Simulation summary

trigonal ordered HfSnSSe$_{2.5}$Te$_{0.5}$ in P3m1, superlattice with a 4 + 4 repeat; r2SCAN-L (remark: doubtful: it includes the strain energy of another functional's geometry); E$_{form}$: -0.9 eV/atom
tetragonal MnCu$_4$ZnGa$_2$ intermetallic in P4/mmm; HISS; net magnetization: 0.5 μB per atom
laitakarite (Bi$_4$Se$_2$S); DFT-LDA (remark: doubtful: it includes the strain energy of another functional's geometry); E$_{form}$: -0.3 eV/atom
monoclinic hafnium zirconium titanium nitride (HfZrTiN) in Cm, superlattice with a 2 + 2 repeat; r2SCAN meta-GGA; E$_{form}$: -1.0 eV/atom
InCrFBrCl in Pmmm, 1 + 1 superlattice; r2SCAN meta-GGA; density of states N(E) averaged over approximately E$_F$ ± 0.4 eV: 0.148 states/eV per atom; DOS spin polarization near E$_F$: 99.85 %; largest on-site spin moment: 3.765 μ_B
monoclinic La$_2$NiPtCu$_4$ intermetallic in Pc, superlattice with a 2 + 2 repeat; PET-OMat-S (machine-learned potential); E$_{form}$: -0.4 eV/atom
OsRuN4 in P2/m, 1 + 1 superlattice; MS-B86bl; density of states N(E) averaged over approximately E$_F$ ± 0.4 eV: 0.390 states/eV per atom
manganese gallium selenide (Mn$_2$Ga$_2$Se$_5$), 2D sheet, parallel bilayer, Se-on-Ga stacking; PBEsol+SOC; E$_{vac}$ − E$_F$: 4.1 eV
InAl2GaAsPSb2 in P1, 1 + 1 superlattice; GGA-PBEsol; E$_{form}$: -0.2 eV/atom
Hf4CuZnGa2 in R-3m; DFT-LDA (remark: doubtful: it includes the strain energy of another functional's geometry); E$_{form}$: -0.3 eV/atom
monoclinic Fe$_3$Co$_3$Ni$_2$ intermetallic in P2/m, superlattice with a 1 + 1 repeat; GGA-PBEsol; density of states N(E) averaged over approximately E$_F$ ± 0.4 eV: 1.122 states/eV per atom; DOS spin polarization near E$_F$: -39.78 %; largest on-site spin moment: 2.509 μ_B
PrFeGe2 in Cmcm; GGA-PBEsol; calculated density: 7.948 g/cc; nearest-neighbor distance averaged over all atoms: 2.538 Å; unit cell dimension a: 4.067 Å; lattice constant b: 17.14 Å; length of lattice vector c: 4.100 Å; average distance from Ge to its 3 nearest neighbors: 2.390 Å